Q: What does r2SCAN give for Li3BiF6 (#9)?
A: The density is 5.52 g/cm³, the energy above competing phases is 48 meV/atom and the cohesive energy is 4.13 eV/atom.

Task: estimate the r2SCAN result for LiFePdF6 (#163).
Answer: density 4.52 g/cm³, energy above competing phases -15 meV/atom and cohesive energy 4.09 eV/atom

Task: estimate the r2SCAN result for KBaP (#216).
Answer: density 3.09 g/cm³, energy above competing phases 15 meV/atom and cohesive energy 2.97 eV/atom

Q: What does r2SCAN+rVV10 give for PdPt2I6 (P-1) (no spin)?
A: The density is 7.20 g/cm³ and the cohesive energy is 2.99 eV/atom.

Task: estimate the r2SCAN+U result for LiMnCl3 (#182).
Answer: density 2.80 g/cm³ and energy above competing phases 32 meV/atom

Q: What does r2SCAN+U give for La2Mn7O10 (#2)?
A: The density is 5.33 g/cm³ and the energy above competing phases is 110 meV/atom.

Task: estimate the r2SCAN result for ReMnGe3 (P-4c2).
Answer: density 9.77 g/cm³, energy above competing phases 107 meV/atom, cohesive energy 4.44 eV/atom and states at Fermi level 0.21 per eV per atom

Task: estimate the r2SCAN result for Be2GaC (P-3m1).
Answer: density 4.11 g/cm³, energy above competing phases 337 meV/atom and states at Fermi level 0.17 per eV per atom